First-principles data

With HSE, we obtain for Sn on the Mg site in ordered Mg0.25Zn0.75Se (P-43m) (an ordered alloy) a d_min(Sn–Se), q = +2 of 2.55 Å, a Δr(Sn) from the lattice site, q = +2 of 0.01 Å, a d_min(Sn–Se), q = +1 of 2.68 Å, a Δr(Sn) from the lattice site, q = +1 of 0.00 Å, a d_min(Sn–Se), q = 0 of 2.81 Å and a Δr(Sn) from the lattice site, q = 0 of 0.04 Å.